HSE06 hybrid DFT run on Cd1 In4 Mg1 O8 in C2/m, neutral In monovacancy (4-fold site), 28 atoms per supercell (remark: doubtful) finished: calculated widest DOS gap near the Fermi level EF = 0.997 eV
DFT-LDA run on As1 Ga2 In2 P3 in Pm, neutral In-on-Ga antisite defect (site 2 of 4), 32 atoms per supercell finished: calculated widest DOS gap near the Fermi level EF = 0.241 eV, calculated HOMO-LUMO gap = 0.241 eV
HSE06 hybrid DFT run on Bi2 Hf2 Pd1 Ru1 in Fdd2, substitutional Cu impurity at the Pd site, substituted fraction x = 1/4 finished: calculated widest DOS gap near the Fermi level EF = 0.559 eV, calculated HOMO-LUMO gap = 0.000 eV
MGGAC run on InAlPAs in P1, neutral P vacancy (next to 3 Al and 1 In), 32-atom cell finished: calculated widest DOS gap near the Fermi level EF = 0.748 eV, calculated HOMO-LUMO gap = 0.611 eV
r2SCAN meta-GGA run on Ag1 Lu1 Te2 in P-3m1, substitutional I impurity at the Te site, substituted fraction x = 1/18 finished: calculated widest DOS gap near the Fermi level EF = 1.040 eV, calculated HOMO-LUMO gap = 0.000 eV
HSE06+D3(BJ) run on At1 N1 Th1 in P4/nmm, substitutional Ge impurity at the N site, substituted fraction x = 1/8 finished: calculated widest DOS gap near the Fermi level EF = 1.326 eV, calculated HOMO-LUMO gap = 0.000 eV, total spin magnetic moment of the cell = 1 μB, largest on-site spin moment = 0.312 μB
GW (G0W0@HSE06) run on spinel Ni2GeO4, substitutional Si impurity at the Ni site, substituted fraction x = 1/8 finished: calculated widest DOS gap near the Fermi level EF = 2.469 eV, calculated HOMO-LUMO gap = 2.469 eV
HSE06 hybrid DFT run on 4H-ZnS in P6_3mc, substitutional Ge impurity at the S site (site 1 of 2), substituted fraction x = 1/16 (remark: doubtful) finished: calculated widest DOS gap near the Fermi level EF = 1.118 eV, total spin magnetic moment of the cell = 0.500 μB, largest on-site spin moment = 0.153 μB; vs lab value: undoped ZnS (4H, P63mc): band gap = 3.85 eV
r²SCAN+D3(BJ)-ATM run on In1 Mg2 Mo1 O6 in R3, substitutional Li impurity at the Mg site (site 1 of 2), substituted fraction x = 1/8 finished: calculated widest DOS gap near the Fermi level EF = 2.173 eV, calculated HOMO-LUMO gap = 0.281 eV
GFN1-xTB (tight binding) run on GeSi7 in P2/c, P substituting for Ge, 1 in 4 finished: calculated widest DOS gap near the Fermi level EF = 0.471 eV, calculated HOMO-LUMO gap = 0.000 eV
DD-RSH-CAM run on In3GaAl3N7 in R3m finished: calculated widest DOS gap near the Fermi level EF = 1.889 eV, calculated HOMO-LUMO gap = 1.889 eV
TPSSh run on K1 La1 Se4 Si1 in P2_1, neutral Se monovacancy (site 1 of 4), 28 atoms per supercell finished: calculated widest DOS gap near the Fermi level EF = 2.557 eV, calculated HOMO-LUMO gap = 2.557 eV
HSE06+D3(BJ) run on 8H polytype of CdI2 in P3m1 finished: calculated widest DOS gap near the Fermi level EF = 3.198 eV, calculated HOMO-LUMO gap = 3.198 eV; vs lab value: CdI2 (phase not stated): band gap = 3.5 eV
TASK run on monoclinic In2Ge2O7 finished: calculated widest DOS gap near the Fermi level EF = 3.806 eV, calculated HOMO-LUMO gap = 3.806 eV; vs lab value: band gap = 4.43 eV
DSH run on Na3MoCl6 in P-31c, neutral Na vacancy (site 2 of 2), 40-atom cell finished: calculated widest DOS gap near the Fermi level EF = 3.128 eV, calculated HOMO-LUMO gap = 0.482 eV, total spin magnetic moment of the cell = 11 μB, largest on-site spin moment = 2.395 μB
r²SCAN+rVV10 run on O8 Sn7 Zn1 in Amm2, neutral Sn monovacancy (site 1 of 5), 32 atoms per supercell finished: calculated widest DOS gap near the Fermi level EF = 1.029 eV, calculated HOMO-LUMO gap = 0.132 eV
HSE06 hybrid DFT run on In1 Ir1 Mg1 Zr1 in F-43m, substitutional Al impurity at the In site, substituted fraction x = 1/8 finished: calculated widest DOS gap near the Fermi level EF = 1.081 eV, calculated HOMO-LUMO gap = 1.081 eV
r2SCAN meta-GGA run on Cd3 Mg3 Se4 Te2 in P1 finished: calculated widest DOS gap near the Fermi level EF = 1.439 eV, calculated HOMO-LUMO gap = 1.439 eV
DSH run on N2 Sc4 Te3 in Pnma, substitutional Y impurity at the Sc site (9-fold site), substituted fraction x = 1/16 finished: calculated widest DOS gap near the Fermi level EF = 2.155 eV, calculated HOMO-LUMO gap = 2.155 eV
r2SCAN meta-GGA run on Al3 As2 Sb1 in P6_3mc, neutral Al monovacancy (next to 4 As), 48 atoms per supercell (remark: doubtful: the moment doesn't fit the electron count, so bands are partly filled on this k-mesh) finished: calculated widest DOS gap near the Fermi level EF = 0.871 eV, calculated HOMO-LUMO gap = 0.000 eV
DD-PBE0 run on Ca1 Hf1 O5 Si1 in C2/c, substitutional Ge impurity at the Si site, substituted fraction x = 1/4 finished: calculated widest DOS gap near the Fermi level EF = 7.609 eV, calculated HOMO-LUMO gap = 7.609 eV
PBE0 run on ramsdellite-type TiO2 finished: calculated widest DOS gap near the Fermi level EF = 4.899 eV, calculated HOMO-LUMO gap = 4.899 eV; vs lab value: TiO2 (anatase, I41/amd): band gap = 3.2 eV
HSE06 hybrid DFT run on F1 Rb3 Te1 in Pm-3m, substitutional As impurity at the Te site, substituted fraction x = 1/7 finished: calculated widest DOS gap near the Fermi level EF = 1.837 eV, calculated HOMO-LUMO gap = 0.000 eV, total spin magnetic moment of the cell = 1 μB, largest on-site spin moment = 0.807 μB
HSE06 hybrid DFT run on Y2In3Al3N8 in P-4, neutral In-on-Al antisite (site 1 of 2), 32-atom cell finished: calculated widest DOS gap near the Fermi level EF = 2.123 eV, calculated HOMO-LUMO gap = 2.123 eV